H interstitial near the HfO2/GaAs(110) interface, 1.9 Å into the GaAs from interface 2, the lower (110) face of GaAs against HfO2, bonded to 1 As + 1 Ga at charge +1, bonded to 1 Ga at charge -1 by TASK (remark: one site in one model; includes a wider rearrangement of the stack; not converged with the cell's size; its depth differs with its charge; the same calculation in HSE06 missed its lab check) => E(+1/-1) − E_V, with E_V of GaAs 0.43 eV
O vacancy near the Al2O3/As-terminated GaAs(001) interface, interface 1 (upper GaAs(001), As-terminated, against Al2O3) + 2.5 Å into a-Al2O3, site with 3 bonded Al by r²SCAN (remark: one site in one model; one charge is only metastable; a lower structure may be missing; the same calculation in HSE06 missed its lab check) => E(+2/+1) − E_V, with E_V of GaAs -0.57 eV, E(+2/0) − E_V, with E_V of GaAs -0.70 eV